Calculated properties

Calculations on the H<sub>i</sub>-N<sub>O</sub> complex in rutile SnO<sub>2</sub> (space group P4<sub>2</sub>/mnm) (charge +1, spin 1/2, about Cs symmetry, nucleus: Sn with 5 O at 2.03 to 2.07 Å and 1 N at 2.13 Å, 2.13 Å from the atom with the most spin) with hybrid DFT (HSE06) (remark: a lower, rearranged state exists; the isotropic part lacks core polarization) yield a principal ¹¹⁹Sn hyperfine value (smallest in size) of 256 MHz, a principal ¹¹⁹Sn hyperfine value (middle in size) of 258 MHz and a principal ¹¹⁹Sn hyperfine value (largest in size) of 283 MHz.